When ordered Ga0.5Al0.5As0.5Sb0.5 (P3m1) is calculated with mBEEF, the E_f is -0.36 eV atom⁻¹.
When alpha-titanium (uniaxially strained by +1% along [11-20]) is calculated with AM05, the near-Fermi-level density of states (DOS, window half-width ≈ 0.2 eV) is 1.147 states/eV per atom, the Fermi-surface average of v_F is 2.659 10⁵ m/s, the energy relative to the unstrained structure is 0.619 meV/atom and the stress along the uniaxial loading direction (positive for tension) is 1.310 GPa.
When MgS4W (P2/c) (-3% biaxial strain parallel to (100)) is calculated with r2SCAN, the energy relative to the unstrained structure is 14.18 meV/atom and the mean in-plane normal stress in the tension-positive convention is -3.721 GPa.
We ran PBEsol on ordered Hf0.25Zr0.75TaN (I4mm) and found that its near-Fermi-level density of states (DOS, window half-width ≈ 0.4 eV) is 0.442 states/eV per atom.